Calculated properties

Calculations on rutile TiO2 ([001] axis strained uniaxially by -1%) with AM05 yield a calculated band gap of 1.87 eV. In experiments on unstrained TiO2 (rutile, P42/mnm), the band gap is 3.03 eV (direct forbidden).

Calculations on hexagonal Na3P (P63/mmc, #194) (with the lattice vectors of Na3As) with LDA yield a calculated band gap of 0.35 eV.

Calculations on a sheet of SnSSe (+1.5% uniaxial strain in its plane, at right angles to a shortest lattice vector) with HSE06@PBE yield a calculated band gap of 1.40 eV.

With PBE, we obtain for stannite Cu2MnSnS4 (I-42m, #121) ((100) biaxial strain, ε∥ = +1.5%, ε⊥ = 0) a calculated band gap of 0.00 eV. When unstrained Cu2MnSnS4 (stannite, I-42m) is measured, the band gap is 1.59 eV (direct).

Calculations on tetragonal CdSnO2 (P4mm, #99) with LDA yield a calculated band gap of 0.56 eV.

Calculations on orthorhombic HfNb2MoSi4 (Pmmm, #47) (under an applied pressure of 10 GPa) with vdW-DF-C09 yield a calculated band gap of 0.00 eV.

With LDA, we obtain for cubic InCoO3 (Pm-3m, #221) a calculated band gap of 0.00 eV.

Calculations on SiO2 (I4/mmm) (-3% uniaxial strain along [100]) with HSE06@PBE yield a calculated band gap of 7.21 eV. In the lab, unstrained SiO2 (quartz, P3121) shows a band gap of 9.0 eV (approximate).

With PBEsol, we obtain for tetragonal CaMgSn2 (P4/mmm, #123) a calculated band gap of 0.00 eV.

Calculations on trigonal MgCd2Te3 (P3m1, #156) with WC yield a calculated band gap of 0.98 eV.

Calculations on tetragonal K2ZnF2Cl2 (I4/mmm, #139) with PBEsol yield a calculated band gap of 3.89 eV.

With TPSS, we obtain for In3TeSeS (Cm) (at 3 GPa) a calculated band gap of 0.45 eV.

With r2SCAN, we obtain for LuCrO3 (Pnma) (remark: not the ground state) a calculated band gap of 2.28 eV.

Calculations on trigonal TaNbC (P-3m1, #164) ((11-20) in-plane biaxial strain of +1.5%) with optB86b-vdW yield a calculated band gap of 0.00 eV.

Calculations on orthorhombic NbWTa2Ge8 (Pmmm, #47) with PBEsol yield a calculated band gap of 0.00 eV.

With LDA, we obtain for NbWS2Te2 (P-6m2) (+2.25% shear strain between [11-20] and [0001]) a calculated band gap of 0.00 eV.